First-principles data

a mean-field microkinetic model on r2SCAN+rVV10//rev-vdW-DF2 (worse than guessing on published processes) run on [RhCl(CO)₂]2 + B₂H₆ thermal ALD of Rh on an Rh(211) substrate, doses: 10 Pa for 2 s then 100 Pa for 10 s, with 5 s purges (remark: this model missed its lab check; every site acts as a step edge in the model; the model has no sink for the precursor's carbon, so any that stays limits growth; saturation is unsure, as dense layers rebuild the surface; the slab's lower magnetic state isn't used; unlimited, CVD-like growth from an endless supply of gas) finished: net Rh GPC at 200 °C = 63 atoms/nm², net Rh GPC at 300 °C = 87 atoms/nm², net Rh GPC at 400 °C = 820 atoms/nm²